Relaxed structures from a DFT study of Se on Si's site at the Frank partial of interstitial type in Si (Fd-3m)

They can include metastable forms and reference structures, such as a clean host or a free molecule. Learned potentials proposed many of the starting structures, and made any amorphous part.

The defect in the dipole's cell (SeSi623), relaxed in r2SCAN:
624
Lattice="20.0514 -20.3168 -0.0005 20.2121 20.3168 -0.0013 0 0 15.3992" pbc="T T T"
Si 25.355 -12.401 0.021
Si 18.638 -9.769 0.017
Si 14.13 -9.136 0
Si 20.885 -9.031 0.039
Si 14.141 -6.753 0.04
Si 27.977 3.147 0.005
Si 25.563 6.805 0.028
Si 18.801 9.021 0.037
Si 21.049 9.773 0.013
Si 14.337 12.395 0.025
Si 25.37 -10.06 0.06
Si 27.656 -9.536 0.105
Si 27.652 -7.157 0.122
Si 20.901 -6.686 0.079
Si 29.92 -6.591 0.141
Si 23.175 -6.02 0.101
Si 16.374 -5.889 0.066
Si 23.195 -3.657 0.139
Si 16.385 -3.512 0.117
Si 11.8 -2.808 0.118
Si 18.662 -2.736 0.127
Si 21.043 2.753 0.121
Si 23.32 3.536 0.104
Si 16.456 3.603 0.137
Si 23.334 5.919 0.057
Si 16.499 5.979 0.098
Si 9.778 6.556 0.133
Si 18.778 6.669 0.074
Si 12.043 7.135 0.12
Si 12.041 9.515 0.106
Si 14.323 10.052 0.06
Si 29.942 -4.202 0.188
Si 25.476 -3.012 0.164
Si 18.712 -0.365 0.19
Si 20.986 0.381 0.188
Si 14.169 2.893 0.167
Si 9.758 4.16 0.176
Si 25.358 -0.649 0.254
Si 14.177 0.473 0.278
Si 11.915 -0.294 0.425
Se 27.661 0.04 0.525
Si 8.297 -1.335 1.471
Si 31.355 1.369 1.503
Si 6.009 -1.133 1.596
Si 33.648 1.15 1.62
Si 35.839 -1.946 1.739
Si 33.73 -1.114 1.655
Si 5.949 1.127 1.654
Si 3.838 1.956 1.739
Si 37.802 1.979 1.736
Si 22.083 18.352 1.732
Si 19.737 -19.146 1.752
Si 17.555 -15.996 1.836
Si 6.384 -4.761 1.838
Si 8.503 -3.63 1.838
Si 31.167 3.681 1.814
Si 33.296 4.791 1.833
Si 22.127 16.012 1.833
Si 19.935 19.16 1.752
Si 24.115 -16.063 1.87
Si 19.75 -15.207 1.855
Si 26.441 -13.257 1.945
Si 13.079 -13.195 1.861
Si 19.749 -12.877 1.897
Si 15.263 -12.228 1.887
Si 21.984 -12.153 1.92
Si 15.271 -9.869 1.923
Si 10.811 -9.56 1.886
Si 17.499 -9.019 1.946
Si 10.856 -7.184 1.885
Si 33.329 -4.74 1.908
Si 35.622 -4.247 1.873
Si 6.361 4.736 1.898
Si 28.848 7.234 1.872
Si 22.198 9.034 1.94
Si 28.887 9.608 1.886
Si 24.423 9.9 1.918
Si 17.706 12.153 1.92
Si 24.429 12.256 1.882
Si 19.939 12.885 1.895
Si 26.613 13.231 1.862
Si 19.933 15.216 1.854
Si 28.741 -10.451 2.034
Si 22.004 -9.82 1.962
Si 24.28 -9.201 1.989
Si 24.297 -6.842 2.026
Si 17.515 -6.657 1.988
Si 12.979 -6.024 1.969
Si 19.777 -5.888 2.008
Si 12.968 -3.589 2.034
Si 19.808 -3.523 2.05
Si 15.229 -2.734 2.049
Si 24.509 2.749 2.012
Si 19.89 3.53 2.043
Si 26.763 3.643 1.973
Si 19.921 5.894 2.002
Si 26.726 6.065 1.955
Si 13.111 6.203 2.049
Si 22.183 6.671 1.979
Si 15.391 6.824 2.021
Si 8.694 7.488 2.043
Si 15.412 9.187 1.987
Si 17.686 9.818 1.959
Si 10.957 10.428 2.037
Si 13.253 13.25 1.951
Si 31.006 -7.515 2.053
Si 26.581 -6.238 2.055
Si 26.604 -3.84 2.098
Si 22.095 -2.801 2.069
Si 22.127 -0.419 2.113
Si 17.573 0.423 2.122
Si 17.601 2.799 2.065
Si 10.794 3.154 2.136
Si 13.073 3.797 2.083
Si 28.905 -3.289 2.184
Si 15.306 -0.339 2.176
Si 24.399 0.342 2.167
Si 10.877 0.718 2.425
Si 28.889 -0.951 2.647
Si 8.824 -0.066 3.334
Si 30.896 0.064 3.367
Si 5.031 -1.922 3.543
Si 32.564 -1.599 3.591
Si 2.876 -1.155 3.647
Si 7.15 1.597 3.573
Si 34.644 1.943 3.556
Si 20.75 -18.344 3.682
Si 36.834 -1.143 3.666
Si 2.838 1.156 3.664
Si 36.798 1.171 3.652
Si 34.503 4.236 3.748
Si 18.921 18.356 3.68
Si 20.827 -16.003 3.775
Si 23.044 -15.267 3.798
Si 16.461 -15.227 3.766
Si 23.075 -12.955 3.842
Si 16.429 -12.904 3.807
Si 18.642 -12.101 3.826
Si 11.954 -10.224 3.812
Si 9.708 -6.53 3.8
Si 5.179 -4.211 3.753
Si 9.727 -4.142 3.786
Si 32.247 -3.883 3.831
Si 7.445 3.88 3.82
Si 29.967 4.178 3.777
Si 29.988 6.571 3.792
Si 32.124 7.728 3.791
Si 25.582 9.199 3.846
Si 27.742 10.265 3.811
Si 21.051 12.114 3.823
Si 27.785 12.627 3.792
Si 23.261 12.927 3.803
Si 16.614 12.957 3.843
Si 23.222 15.248 3.764
Si 16.641 15.271 3.801
Si 18.856 16.013 3.775
Si 25.356 -12.402 3.872
Si 25.371 -10.061 3.912
Si 18.646 -9.761 3.868
Si 14.115 -9.161 3.851
Si 20.895 -9.016 3.89
Si 14.133 -6.769 3.89
Si 20.919 -6.665 3.93
Si 16.367 -5.899 3.917
Si 27.896 2.834 3.923
Si 23.34 3.523 3.94
Si 23.343 5.91 3.901
Si 16.499 5.979 3.948
Si 18.777 6.669 3.924
Si 25.571 6.808 3.875
Si 18.8 9.02 3.887
Si 21.048 9.772 3.862
Si 14.323 10.051 3.911
Si 14.337 12.394 3.877
Si 27.656 -9.537 3.958
Si 27.656 -7.159 3.979
Si 29.929 -6.608 4.008
Si 23.198 -5.983 3.953
Si 23.238 -3.607 3.992
Si 16.381 -3.519 3.967
Si 25.524 -2.903 4.024
Si 11.8 -2.808 3.969
Si 18.659 -2.74 3.978
Si 18.715 -0.368 4.037
Si 20.993 0.376 4.035
Si 21.054 2.75 3.964
Si 14.169 2.893 4.016
Si 16.456 3.603 3.987
Si 9.758 4.16 4.027
Si 9.778 6.556 3.983
Si 12.043 7.135 3.972
Si 12.041 9.515 3.959
Si 29.947 -4.227 4.078
Si 25.518 -0.481 4.122
Si 14.176 0.473 4.128
Si 11.915 -0.294 4.275
Si 27.773 0.293 4.29
Si 8.296 -1.335 5.321
Si 6.009 -1.132 5.446
Si 31.388 1.352 5.352
Si 33.745 -1.114 5.525
Si 5.948 1.128 5.504
Si 33.676 1.149 5.463
Si 19.738 -19.145 5.604
Si 35.851 -1.949 5.6
Si 3.837 1.955 5.59
Si 37.803 1.981 5.588
Si 22.08 18.355 5.58
Si 19.932 19.161 5.601
Si 24.116 -16.063 5.72
Si 17.555 -15.994 5.685
Si 19.751 -15.205 5.704
Si 13.079 -13.203 5.713
Si 19.752 -12.874 5.747
Si 15.262 -12.229 5.736
Si 10.809 -9.567 5.736
Si 10.855 -7.189 5.734
Si 6.383 -4.759 5.688
Si 35.624 -4.249 5.725
Si 8.502 -3.629 5.687
Si 31.185 3.656 5.68
Si 6.361 4.735 5.749
Si 33.305 4.787 5.685
Si 28.84 7.22 5.728
Si 28.886 9.6 5.733
Si 24.428 12.257 5.732
Si 19.938 12.885 5.744
Si 26.612 13.233 5.711
Si 19.932 15.217 5.704
Si 22.124 16.016 5.681
Si 26.442 -13.258 5.796
Si 21.987 -12.149 5.77
Si 15.271 -9.872 5.773
Si 22.009 -9.814 5.812
Si 24.285 -9.19 5.837
Si 17.5 -9.019 5.796
Si 17.517 -6.657 5.837
Si 12.977 -6.028 5.819
Si 33.33 -4.738 5.758
Si 19.923 5.893 5.85
Si 26.722 6.052 5.8
Si 22.186 6.666 5.823
Si 22.199 9.031 5.787
Si 15.412 9.187 5.837
Si 17.686 9.818 5.809
Si 24.422 9.901 5.766
Si 17.705 12.154 5.77
Si 13.254 13.252 5.803
Si 28.742 -10.451 5.886
Si 31.008 -7.52 5.916
Si 24.307 -6.827 5.874
Si 26.587 -6.213 5.901
Si 19.78 -5.885 5.857
Si 26.623 -3.805 5.94
Si 12.967 -3.592 5.883
Si 19.812 -3.521 5.898
Si 22.099 -2.791 5.918
Si 15.228 -2.735 5.899
Si 24.476 2.748 5.884
Si 17.604 2.798 5.912
Si 19.895 3.528 5.888
Si 26.735 3.607 5.854
Si 13.073 3.797 5.933
Si 13.111 6.202 5.899
Si 15.39 6.824 5.87
Si 8.695 7.488 5.894
Si 10.96 10.424 5.894
Si 28.899 -3.165 6.006
Si 22.128 -0.414 5.969
Si 15.308 -0.34 6.024
Si 17.575 0.421 5.97
Si 24.394 0.352 6.019
Si 10.794 3.154 5.986
Si 28.818 -0.726 6.295
Si 10.877 0.718 6.275
Si 8.824 -0.065 7.183
Si 30.86 0.075 7.21
Si 5.029 -1.919 7.392
Si 32.535 -1.588 7.438
Si 7.149 1.597 7.423
Si 34.644 1.941 7.413
Si 20.749 -18.343 7.534
Si 2.873 -1.156 7.497
Si 36.843 -1.142 7.524
Si 2.836 1.156 7.515
Si 36.799 1.171 7.505
Si 18.928 18.355 7.535
Si 20.829 -16.001 7.624
Si 23.046 -15.265 7.647
Si 16.462 -15.227 7.616
Si 9.707 -6.534 7.648
Si 5.177 -4.207 7.602
Si 9.726 -4.144 7.635
Si 29.965 4.173 7.629
Si 34.505 4.233 7.603
Si 29.987 6.566 7.644
Si 32.122 7.726 7.641
Si 27.783 12.623 7.639
Si 23.256 12.936 7.648
Si 23.219 15.254 7.611
Si 18.856 16.013 7.626
Si 23.078 -12.952 7.691
Si 16.428 -12.905 7.657
Si 25.358 -12.398 7.721
Si 18.642 -12.1 7.675
Si 11.955 -10.226 7.662
Si 18.647 -9.759 7.717
Si 14.116 -9.161 7.7
Si 20.896 -9.013 7.739
Si 14.133 -6.769 7.74
Si 32.245 -3.875 7.679
Si 7.445 3.879 7.67
Si 25.566 6.793 7.723
Si 18.8 9.02 7.735
Si 25.579 9.189 7.69
Si 21.048 9.771 7.709
Si 27.74 10.259 7.658
Si 21.05 12.113 7.671
Si 14.338 12.396 7.728
Si 16.616 12.957 7.694
Si 16.641 15.271 7.653
Si 25.373 -10.055 7.76
Si 27.658 -9.528 7.805
Si 27.655 -7.145 7.823
Si 20.921 -6.662 7.778
Si 29.919 -6.564 7.845
Si 23.201 -5.976 7.801
Si 16.368 -5.898 7.765
Si 23.243 -3.599 7.84
Si 16.382 -3.518 7.816
Si 11.799 -2.809 7.818
Si 18.66 -2.739 7.827
Si 21.043 2.751 7.82
Si 27.895 2.835 7.801
Si 23.32 3.532 7.805
Si 16.458 3.602 7.835
Si 23.333 5.914 7.755
Si 16.499 5.978 7.797
Si 9.779 6.554 7.833
Si 18.777 6.668 7.772
Si 12.044 7.132 7.823
Si 12.042 9.511 7.812
Si 14.324 10.052 7.762
Si 29.934 -4.163 7.9
Si 25.528 -2.89 7.869
Si 18.713 -0.367 7.888
Si 20.988 0.378 7.886
Si 14.17 2.892 7.865
Si 9.758 4.16 7.876
Si 25.52 -0.466 7.974
Si 14.177 0.472 7.977
Si 11.915 -0.295 8.123
Si 27.776 0.311 8.142
Si 8.297 -1.334 9.169
Si 31.373 1.354 9.201
Si 6.009 -1.132 9.295
Si 33.662 1.15 9.315
Si 35.838 -1.945 9.446
Si 33.729 -1.112 9.37
Si 5.949 1.128 9.354
Si 3.838 1.956 9.44
Si 37.799 1.981 9.443
Si 22.082 18.354 9.434
Si 19.735 -19.146 9.456
Si 17.559 -15.994 9.535
Si 6.382 -4.757 9.535
Si 8.502 -3.628 9.536
Si 31.183 3.658 9.535
Si 33.303 4.788 9.537
Si 22.126 16.013 9.534
Si 19.935 19.16 9.456
Si 24.116 -16.063 9.569
Si 19.754 -15.204 9.553
Si 26.442 -13.256 9.644
Si 13.078 -13.202 9.563
Si 19.753 -12.873 9.596
Si 15.262 -12.229 9.585
Si 21.988 -12.147 9.618
Si 15.271 -9.871 9.622
Si 10.809 -9.565 9.585
Si 17.5 -9.018 9.645
Si 10.856 -7.187 9.582
Si 33.326 -4.733 9.607
Si 35.621 -4.246 9.574
Si 6.361 4.736 9.598
Si 28.84 7.225 9.578
Si 22.195 9.035 9.637
Si 28.887 9.604 9.581
Si 24.415 9.914 9.602
Si 17.706 12.153 9.621
Si 24.425 12.266 9.572
Si 19.939 12.884 9.595
Si 26.611 13.236 9.557
Si 19.933 15.216 9.554
Si 28.742 -10.449 9.732
Si 22.01 -9.813 9.66
Si 24.285 -9.188 9.686
Si 24.307 -6.825 9.722
Si 17.517 -6.657 9.686
Si 26.587 -6.208 9.749
Si 12.977 -6.027 9.667
Si 19.78 -5.884 9.706
Si 12.967 -3.591 9.732
Si 19.812 -3.52 9.748
Si 15.228 -2.735 9.747
Si 24.474 2.753 9.739
Si 19.89 3.53 9.743
Si 26.73 3.622 9.716
Si 19.918 5.894 9.7
Si 26.717 6.065 9.655
Si 13.112 6.2 9.749
Si 22.179 6.671 9.676
Si 15.391 6.824 9.72
Si 8.695 7.489 9.742
Si 15.413 9.187 9.687
Si 17.687 9.817 9.659
Si 10.956 10.436 9.737
Si 13.251 13.256 9.651
Si 31.001 -7.501 9.751
Si 26.622 -3.8 9.785
Si 22.099 -2.79 9.766
Si 22.125 -0.413 9.82
Si 17.573 0.422 9.82
Si 17.601 2.798 9.764
Si 10.794 3.154 9.835
Si 13.074 3.795 9.782
Si 28.895 -3.145 9.86
Si 15.306 -0.34 9.875
Si 24.389 0.355 9.867
Si 10.878 0.718 10.124
Si 28.8 -0.701 10.173
Si 8.825 -0.067 11.033
Si 30.852 0.083 11.074
Si 5.033 -1.922 11.243
Si 32.527 -1.583 11.289
Si 2.878 -1.156 11.348
Si 7.151 1.596 11.273
Si 34.63 1.942 11.268
Si 20.75 -18.343 11.384
Si 36.832 -1.142 11.372
Si 2.838 1.156 11.365
Si 36.787 1.172 11.357
Si 18.919 18.356 11.384
Si 20.827 -16.002 11.475
Si 23.045 -15.266 11.497
Si 16.467 -15.226 11.464
Si 23.076 -12.954 11.54
Si 16.431 -12.903 11.505
Si 18.643 -12.1 11.524
Si 11.954 -10.222 11.512
Si 14.115 -9.159 11.55
Si 9.708 -6.527 11.496
Si 5.179 -4.211 11.453
Si 9.727 -4.14 11.483
Si 32.242 -3.872 11.53
Si 7.445 3.88 11.519
Si 29.967 4.185 11.483
Si 34.51 4.237 11.451
Si 29.987 6.577 11.496
Si 32.123 7.731 11.49
Si 25.573 9.224 11.525
Si 27.74 10.273 11.501
Si 21.051 12.114 11.523
Si 27.785 12.633 11.485
Si 23.262 12.927 11.502
Si 16.614 12.958 11.543
Si 23.223 15.247 11.463
Si 16.64 15.272 11.501
Si 18.856 16.013 11.475
Si 25.357 -12.4 11.57
Si 25.372 -10.058 11.608
Si 18.648 -9.759 11.566
Si 20.896 -9.014 11.587
Si 14.133 -6.768 11.589
Si 20.92 -6.663 11.627
Si 23.199 -5.979 11.649
Si 16.367 -5.898 11.614
Si 23.332 5.92 11.604
Si 16.499 5.979 11.648
Si 18.777 6.669 11.624
Si 25.547 6.844 11.552
Si 18.801 9.02 11.586
Si 21.048 9.773 11.562
Si 14.323 10.053 11.61
Si 14.336 12.396 11.575
Si 27.657 -9.533 11.652
Si 27.654 -7.153 11.667
Si 29.917 -6.569 11.691
Si 29.931 -4.171 11.739
Si 23.239 -3.603 11.688
Si 16.381 -3.518 11.665
Si 25.524 -2.895 11.716
Si 11.8 -2.807 11.667
Si 18.658 -2.739 11.675
Si 18.711 -0.367 11.738
Si 20.986 0.379 11.736
Si 21.045 2.753 11.672
Si 14.169 2.892 11.716
Si 27.881 2.867 11.667
Si 23.325 3.534 11.661
Si 16.456 3.603 11.686
Si 9.759 4.16 11.726
Si 9.779 6.556 11.682
Si 12.044 7.135 11.67
Si 12.041 9.516 11.655
Si 25.51 -0.471 11.82
Si 14.177 0.473 11.827
Si 11.916 -0.294 11.974
Si 27.746 0.339 12.018
Si 8.298 -1.335 13.02
Si 6.01 -1.133 13.146
Si 31.351 1.372 13.065
Si 33.718 -1.114 13.224
Si 5.95 1.127 13.203
Si 33.642 1.148 13.17
Si 19.734 -19.146 13.304
Si 35.83 -1.943 13.298
Si 3.839 1.956 13.289
Si 37.798 1.98 13.29
Si 22.084 18.352 13.281
Si 19.936 19.16 13.301
Si 24.116 -16.063 13.419
Si 17.555 -15.995 13.386
Si 19.75 -15.206 13.404
Si 13.089 -13.187 13.41
Si 19.749 -12.876 13.446
Si 15.269 -12.222 13.432
Si 10.809 -9.556 13.434
Si 10.855 -7.181 13.431
Si 6.384 -4.761 13.387
Si 35.621 -4.246 13.423
Si 8.503 -3.63 13.387
Si 31.196 3.689 13.386
Si 6.361 4.736 13.448
Si 33.314 4.803 13.381
Si 28.836 7.249 13.423
Si 28.883 9.618 13.425
Si 24.43 12.256 13.431
Si 19.939 12.885 13.445
Si 26.614 13.231 13.41
Si 19.933 15.216 13.404
Si 22.127 16.011 13.383
Si 26.442 -13.257 13.494
Si 21.985 -12.152 13.468
Si 15.275 -9.865 13.471
Si 22.005 -9.818 13.51
Si 24.282 -9.197 13.535
Si 17.502 -9.016 13.493
Si 17.517 -6.655 13.535
Si 12.978 -6.023 13.517
Si 33.327 -4.736 13.455
Si 26.715 3.733 13.537
Si 26.69 6.123 13.471
Si 22.182 6.673 13.528
Si 22.198 9.035 13.489
Si 15.412 9.188 13.536
Si 17.687 9.818 13.509
Si 24.424 9.901 13.464
Si 17.706 12.154 13.47
Si 13.251 13.254 13.5
Si 28.741 -10.45 13.582
Si 31.003 -7.509 13.596
Si 24.299 -6.837 13.57
Si 26.583 -6.23 13.595
Si 19.778 -5.886 13.555
Si 26.612 -3.83 13.624
Si 12.968 -3.589 13.582
Si 19.808 -3.521 13.596
Si 22.095 -2.797 13.615
Si 15.229 -2.734 13.598
Si 17.6 2.799 13.614
Si 24.493 2.768 13.594
Si 19.888 3.531 13.592
Si 13.073 3.797 13.632
Si 19.921 5.895 13.551
Si 13.111 6.203 13.597
Si 15.391 6.824 13.57
Si 8.695 7.489 13.592
Si 10.957 10.431 13.584
Si 28.892 -3.186 13.708
Si 22.12 -0.415 13.673
Si 15.306 -0.34 13.725
Si 17.573 0.423 13.671
Si 24.387 0.352 13.709
Si 10.794 3.154 13.685
Si 28.836 -0.746 13.985
Si 10.878 0.718 13.974
Si 8.825 -0.066 14.883
Si 30.836 0.096 14.937
Si 5.032 -1.923 15.092
Si 32.505 -1.587 15.138
Si 7.151 1.596 15.123
Si 34.628 1.941 15.113
Si 20.751 -18.344 15.231
Si 2.876 -1.157 15.196
Si 36.84 -1.142 15.216
Si 2.838 1.155 15.213
Si 36.787 1.172 15.204
Si 18.926 18.355 15.23
Si 20.827 -16.002 15.325
Si 23.044 -15.267 15.346
Si 16.459 -15.23 15.317
Si 9.708 -6.532 15.349
Si 5.18 -4.211 15.303
Si 9.728 -4.143 15.335
Si 34.501 4.234 15.302
Si 30.002 4.332 15.306
Si 30.043 6.673 15.332
Si 32.157 7.791 15.335
Si 27.786 12.625 15.34
Si 23.223 15.248 15.313
Si 18.856 16.013 15.325
Si 23.075 -12.954 15.391
Si 16.424 -12.908 15.356
Si 18.636 -12.107 15.375
Si 11.977 -10.182 15.36
Si 32.246 -3.88 15.38
Si 7.445 3.88 15.369
Si 25.58 9.195 15.395
Si 27.741 10.262 15.359
Si 21.051 12.114 15.373
Si 23.262 12.927 15.353
Si 16.615 12.957 15.392
Si 16.64 15.272 15.35
